Task: estimate the r2SCAN+rVV10 result for amorphous Ge20Si12As5Se63 (remark: a learned potential made the glass).
Answer: harmonic heat capacity at 100 K 0.221 J/(g K), harmonic heat capacity at 150 K 0.270 J/(g K), harmonic heat capacity at 200 K 0.297 J/(g K), harmonic heat capacity at 250 K 0.313 J/(g K), harmonic heat capacity at 300 K 0.323 J/(g K) and harmonic heat capacity at 400 K 0.334 J/(g K)

Task: estimate the r²SCAN result for an Y atom occupying an Al site in a-Al40O60 (mean over sites, Fermi level at the valence band's top, against hcp Y and fcc Al) (remark: the same calculation in HSE06 failed its lab check; a learned potential made the glass).
Answer: E_form for charge state +1 0.15 eV, E_form for charge state 0 0.19 eV and E_form for charge state -1 4.80 eV

Q: What does r2SCAN+rVV10 give for amorphous 50GeO2·50SiO2 (remark: a learned potential made the glass)?
A: The harmonic heat capacity at 100 K is 0.236 J/(g K), the harmonic heat capacity at 150 K is 0.351 J/(g K), the harmonic heat capacity at 200 K is 0.445 J/(g K), the harmonic heat capacity at 250 K is 0.521 J/(g K), the harmonic heat capacity at 300 K is 0.585 J/(g K) and the harmonic heat capacity at 400 K is 0.679 J/(g K).

Task: estimate the r2SCAN+rVV10 result for amorphous 71.7SnO2·19.6HfO2·8.7In2O3 (remark: a learned potential made the glass).
Answer: material density 7.185 g/cm3, modulus of elasticity in tension 128.612 GPa, mean number of nearest neighbours around a cation 6.067, average bond length d_avg 2.095 Å and formation energy per atom (E_form) -2.107 eV per atom

Task: estimate the HSE06 result for an iridium dopant on an indium site in amorphous In–Ga–Zn–O (14.3 at.% In, 14.3 at.% Ga, 14.3 at.% Zn and 57.1 at.% O) (averaged over sites) (remark: this method failed its lab check; a learned potential made the glass).
Answer: U_eff (q = +1) 0.87 eV, U_eff (q = 0) 1.31 eV and U_eff (q = -1) 0.06 eV

Q: What does r2SCAN+rVV10 give for amorphous In72Hf28 oxide (remark: a learned potential made the glass)?
A: The harmonic heat capacity at 500 K is 0.377 J/(g K) and the harmonic heat capacity at 600 K is 0.387 J/(g K).

Task: estimate the r2SCAN+rVV10 result for amorphous 37Al2O3·43.8HfO2·19.2ZrO2 (remark: a learned potential made the glass).
Answer: mean Born charge of Al 2.93 e, mean Born charge of Hf 4.79 e, mean Born charge of O -2.20 e and mean Born charge of Zr 4.88 e

Task: estimate the r2SCAN+rVV10 result for amorphous In35Mg29Sn23Hf13 oxide (remark: a learned potential made the glass).
Answer: mean Born charge of Hf 4.73 e, mean Born charge of In 3.26 e, mean Born charge of Mg 2.10 e, mean Born charge of O -2.13 e and mean Born charge of Sn 3.93 e

Task: estimate the HSE06 result for holes trapped by the film itself in a-La18.18Hf18.18O63.64 (mean over sites) (remark: this method failed its lab check; a learned potential made the glass).
Answer: U_eff (q = +1) -0.83 eV

Task: estimate the r2SCAN with HSE06's shift result for a-Si0.58Al0.24Zr0.18O0.882N0.665 (remark: a learned potential made the glass).
Answer: computed Tauc bandgap Eg 3.960 eV and refractive index at 633 nm 1.926

Task: estimate the r2SCAN+rVV10 result for a-Ge23As42Te35 (remark: a learned potential made the glass).
Answer: material density 5.163 g/cm3, modulus of elasticity in tension 25.711 GPa, CN_avg 2.903, average bond length d_avg 2.570 Å and formation energy per atom (E_form) 0.087 eV per atom

Q: What does HSE06 give for a vanadium atom occupying a La site in a-La40O60 (remark: this method failed its lab check; a learned potential made the glass)?
A: The standard deviation of the (+2/+1) charge transition level above the VBM across sites is 0.10 eV, the standard deviation of the (+1/0) charge transition level above the VBM across sites is 0.17 eV and the standard deviation of the (0/-1) charge transition level above the VBM across sites is 0.30 eV.